Calculated properties

We ran one-shot HSE06 on r2SCAN+rVV10 orbitals and geometries on a free-standing (101) film of 6 cation layers cut from tetragonal (P42/nmc) ZrO2 (indexed on a 3.6 × 3.6 × 5.2 Å cell, bare, doped with 1 Nb for Zr and 1 N for O per 45 Å² cell, dopants in the middle layers) (remark: not checked against measurements) and found that its solution energy (taking up monoclinic NbON and giving off monoclinic ZrO2) is 0.594 eV per Nb.